r2SCAN meta-GGA run on rhombohedral NaLaTe2 (R-3m), (10-10) facet, d_slab = 6.6 Å finished: mean distance to the nearest neighbour = 3.058 Å, distance between the film's outermost nuclei = 6.301 Å, shortest distance between two atoms = 2.995 Å
DFT (PBEsol) run on cubic BeNi (Pm-3m), (110) facet, d_slab = 11.0 Å finished: mean distance to the nearest neighbour = 2.216 Å, distance between the film's outermost nuclei = 9.249 Å, shortest distance between two atoms = 2.183 Å
HSEsol run on CsSnIBr2 perovskite (P4/mmm) (remark: doubtful: it includes the strain energy of another functional's geometry) finished: energy of mixing from CsSnI3 and CsSnBr3 in the Pm-3m structure = 2.846 meV/atom
MACE-MPA-0 (machine-learned potential) run on orthorhombic PdNiGe (Amm2) (remark: without LO-TO splitting) finished: highest zone-center phonon frequency = 275 cm⁻¹